DFT results

compound  symmetry  case  method  remark  result
an O vacancy near the interface of amorphous HfO2 on amorphous InGa3Zn2O8  -  5.5 Å into the amorphous HfO2 from interface 2, total charge 0, reaction: the O vacancy + H2 → 2 H on its cations  RPBE  one path at one site in one model; the start was held apart, and is no minimum; the H2 is bound to the site; may include a change elsewhere in the stack; not checked against measurements  reaction energy, ΔE -1.68 eV
a-InGaZnO₄ (low density, 5.24 g/cc)  -  In atom (bonded to 5 O; to 6 O without the defect; 2.07 Å from the defect) at an O vacancy (charge 0; the missing O was bonded to 2 In and 2 Zn; nearest metals In at 1.7 Å, Zn at 1.9 Å, In at 2.1 Å, Zn at 2.1 Å and Ga at 3.4 Å)  HSE06 on r2SCAN geometries  such values missed their lab check, which had only other elements; a learned potential made the glass  C_Q(¹¹⁵In) -211 MHz
self-trapped holes (a peroxide at charge +2) in amorphous In-Ga-Zn oxide (In:Ga:Zn = 5:1:3)  -  on atoms within a few Å of an O site at the top of the valence band, originally bonded to Zn at 2.00 Å, In at 2.09 Å, In at 2.14 Å, Fermi level at the conduction band minimum, against the perfect film  r2SCAN  a learned potential made the glass; not checked against measurements, and a related check on crystals missed; a single hole may be bound too weakly; one site in one model; the holes would rather be in the valence band  defect formation energy, q = +1 1.22 eV
gaseous GeFBr  -  name: bromofluorogermylene  ωB97X-D3(BJ)  -  d(Ge–F) 1.750 Å; d(Ge–Br) 2.325 Å; Br–Ge–F interatomic angle 98 degrees
gas-phase dissociation Ta(NEt)F3 → Ta(NEt)F2 + F  -  -  PBE0-D3(BJ)//ωB97X-D3(BJ)  not checked against measurements  bond dissociation energy (BDE) at 0 K 6.36 eV
an isolated pair of neutral W atoms  -  lowest electronic state found, relative to the separate atoms  scalar-relativistic PBE0  not checked against measurements  interaction energy at a separation of 0.45 Å 7235.5 eV; interaction energy at a separation of 0.5 Å 5082.0 eV; interaction energy at a separation of 0.6 Å 2569.0 eV; interaction energy at a separation of 0.7 Å 1380.8 eV; interaction energy at a separation of 0.8 Å 777.0 eV; interaction energy at a separation of 0.9 Å 448.2 eV
gas-phase dissociative electron attachment e⁻ + LaH(NHMe)2 → La(NHMe)2 + H⁻  -  -  B2GP-PLYP-D3(BJ)//ωB97X-D3(BJ)  not checked against measurements  thermochemical threshold E_th(0 K) 2.28 eV
Al₃Ti (titanium trialuminide)  I4/mmm  titanium vacancy (VTi), D0₂₂ phase  RPBE  the same calculation in r2SCAN missed its lab check on diffusion in compounds  effective formation energy at 300 °C and exact stoichiometry 1.30 eV
β-silicon nitride  -  nitrogen-on-silicon antisite (NSi), charge 0, spin 1/2, about C1 symmetry, nucleus: Si with 4 N at 1.71 to 1.77 Å, 2.63 Å from the atom with the most spin  DD-PBE0 on HSE06 geometries  the isotropic part lacks core polarization  Fermi-contact hyperfine coupling a for silicon-29 -30.6 MHz; anisotropic ²⁹Si hyperfine constant b (A∥ = a + 2b) -2.48 MHz
single C adatom on a freestanding 1T-SnS₂ monolayer  -  -  HSE06  the same atoms are lower as another defect; not checked against measurements  binding energy of the free neutral atom to the sheet (positive if bound) 3.11 eV
layered hexagonal polymorph of ZnO with its layers kept planar  -  epitaxially strained to the (0001) plane of the wurtzite phase at +3% biaxial strain  r2SCAN+rVV10  not checked against measurements  total energy difference with respect to the wurtzite-phase film 108.8 meV per formula unit
NO adsorption on Ru/Si-terminated CsCl-type RuSi(110)  -  -  rev-vdW-DF2  this method missed its lab check  ΔE_ads (negative for stable adsorption) -2.03 eV; reaction energy to form it from the gases NH₃, H₂O and H₂ 2.18 eV
O interstitial in amorphous In₂O₃  -  at a site where it rests at charge 0 as a peroxide ion, with O bonded to In at 2.20 Å, In at 2.49 Å, In at 2.58 Å, In at 2.65 Å, and O bonded to In at 2.21 Å, In at 2.27 Å, In at 2.31 Å  HSE06  a learned potential made the glass; not checked against measurements, and a related check on crystals missed; a single hole may be bound too weakly; one site in one model  effective U of the defect -0.95 eV
clean TiN(100) vs. a-SiO₂ with 4.1 OH/nm²  -  initial uptake of MoCl5 after the inhibitor hexafluoroacetylacetone (enol) (100 Pa; a full layer wherever it stays), precursor pressure of 10 Pa  transition-state theory on rev-vdW-DF2//r2SCAN+rVV10 (no better than guessing on published processes)  this method missed its lab check on sticking probabilities; first steps on ideal surfaces, not a film's selectivity; one patch of a glass that a learned potential made; the limits are for a further step that takes 1 s or no time; the slab has a lower form; this approach missed its lab check on selectivity; uptake on SiO2 may be too low; uptake on TiN(100) may be too low  lower end of the estimated range of log10 of the TiN(100) versus SiO₂ uptake-rate ratio at 250 °C -35.3; lower end of the estimated range of log10 of the TiN(100) versus SiO₂ uptake-rate ratio at 400 °C -27.8; lower end of the estimated range of log10 of the TiN(100) versus SiO₂ uptake-rate ratio at 550 °C -23.1; upper limit of the base-10 logarithm of the uptake rate on TiN(100) relative to SiO₂ at 250 °C -13.2; upper limit of the base-10 logarithm of the uptake rate on TiN(100) relative to SiO₂ at 400 °C -10.7; upper limit of the base-10 logarithm of the uptake rate on TiN(100) relative to SiO₂ at 550 °C -9.0
a-SiO₂ with a surface OH coverage of 4.1 per nm²  -  reaction Ru(dmbd)(CO)3 → Ru(dmbd)(CO)2* + CO (Ru(dmbd)(CO)3 = tricarbonyl(2,3-dimethylbutadiene)ruthenium) at a full inhibitor layer of butylphosphonic acid (bound by BuPO3H2 + OH* → PC4H10O3* + H2O; 3.4 per nm²), less one molecule per cell,, A = 1.45 nm² per cell  r2SCAN+rVV10  not checked against measurements; from a constrained structure, not a true saddle; one patch of a glass that a learned potential made; the constraint may raise the top; the slab has a lower form; the true top may be higher  E_TS relative to the separated reactants 2.11 eV; reaction barrier from the adsorbed state 2.93 eV
monoclinic hafnium oxide  -  nitrogen-hydrogen pair (N_O–Hᵢ), most stable configuration of each charge state  HSE06  the pair may not be bound; its two charges lie on unlike sites or axes; not checked against measurements  (0/-2) charge transition level above the VBM at -1.5% hydrostatic volume change 4.635 eV; (0/-2) charge transition level above the VBM at +1.5% hydrostatic volume change 4.548 eV; ε(0/-2) − E_VBM at +2% biaxial (001) strain 4.525 eV; (0/-2) charge transition level above the VBM at -1% strain under uniaxial stress along [100] 4.642 eV; (0/-2) charge transition level above the VBM at +1% strain under uniaxial stress along [100] 4.517 eV
MoSi₂ (molybdenum disilicide)  I4/mmm  freestanding 0.68 nm thick membrane with (110) surface orientation, made, thickness: 3 atomic layers, top-side adsorbate: ordered O at 5.6 atoms/nm², temperature: 300 K, transport direction: [1-1-1]  r2SCAN  not checked against measurements  ballistic electrical conductance per unit transverse length 3.34 G₀/nm; area-normalized ballistic conductance 0.381 ×10¹⁵ S/m²; ballistic conductance per area normalized to the bulk value 2.82; electrical conductivity normalized to the bulk value for the same constant relaxation time 1.72; G_bal/G_bal,clean along the same crystal direction 0.672
4H-silicon carbide  -  nickel in an interstitial position (Niᵢ), 4H polytype, charge +1, spin 1/2, about Cs symmetry, nucleus: Ni with 4 C at 1.90 to 2.07 Å and 6 Si at 2.22 to 2.37 Å, part of the defect and with the most spin  HSE06  transition-metal guests' couplings missed their lab check; the orbital term is left out, and may be large  ⁶¹Ni anisotropic hyperfine interaction constant b (A_∥ = a + 2b) 61.5 MHz
solution-phase oxidation by HO₂⁻ of the Ge–Si linkage in Ge(GeH₃)(SiH₃)(OH)–SiH₃ (a cluster mimicking SiGe, with water as solvent)  -  stepwise oxidation mechanism, 3 additional explicit waters, etchant concentration 1 mol/L  ωB97M-V/C-PCM//B3LYP-D4  this method missed its lab check  ΔG(separated reactants → reactant complex) at 25 °C 5.9 kJ/mol; activation free energy from the separated reactants to the first transition state (Si–O bond formation) at 25 °C 25.4 kJ/mol; free energy of INT1 (bond still intact) relative to isolated reactants at 25 °C -4.2 kJ/mol; ΔG(isolated reactants → transition state 2) for cleavage of the Ge–Si bond at 25 °C 11.8 kJ/mol; ΔG(INT2) vs. separated reactants (bond broken, site left vacant, 25 °C) -26.6 kJ/mol; Gibbs energy of the third transition state relative to the separated reactants (Ge-O forms and O-O breaks, 25 °C) 19.0 kJ/mol
surface reaction Al(C₂H₅)₃F* + RuF₄* ⟶ Al(C₂H₅)₂F* + Ru(C₂H₅)F₄* on the Al-terminated RuAl(100) slab  -  -  optB88-vdW//rev-vdW-DF2  the same calculation in rev-vdW-DF2 missed its lab check; the barrier may be too low, as DFT didn't follow the whole path  energy barrier measured from the isolated adsorbed reactants 1.21 eV
aqueous-phase displacement of H₂O from the [AuBr(H₂O)₃]²⁺ ion by Br⁻ to form [AuBr₂(H₂O)₂]⁺  -  -  ωB97M-V/SMD//B3LYP-D4 with 12 explicit outer waters plus a DLPNO-CCSD(T) correction found without them  the same calculation in ωB97M-V/SMD missed its lab check; the method's mean absolute error on like measurements is 2.3 log units  log10 of the complex formation constant at 25 °C 10.2
gas-phase abstraction Al(CH3CH(CH3)O)(CH3)2 + CH3 → Al(CH3CH(CH2)O)(CH3)2 + CH4  -  -  transition-state theory with Eckart tunneling on ωB97M-V//ωB97X-D3(BJ)  -  log10 of the high-pressure-limit rate constant (cm³ molecule⁻¹ s⁻¹) at 100 °C -20.4; log10 of the high-pressure-limit rate constant (cm³ molecule⁻¹ s⁻¹) at 200 °C -19.2; log10 of the high-pressure-limit rate constant (cm³ molecule⁻¹ s⁻¹) at 300 °C -18.3; log10 of the high-pressure-limit rate constant (cm³ molecule⁻¹ s⁻¹) at 400 °C -17.6
OsSi (osmium monosilicide)  Pm-3m  silicon vacancy (VSi)  r2SCAN  this method missed its lab check on diffusion in compounds; uses lower magnetic states in which it wasn't relaxed  effective formation energy at 300 °C and exact stoichiometry 0.89 eV
wurtzite GaN with La on 4.17% of the cation sites  -  stress-free, one quasi-random Ga46La2N48 cell, uniform polarization reversal through the layered hexagonal structure  LDA  not checked against measurements  barrier height for polarization switching 460.7 meV per formula unit; E_reversed − E_initial (dopants fixed in place) 0.0 meV per formula unit; half the switched polarization along c 133.3 μC/cm2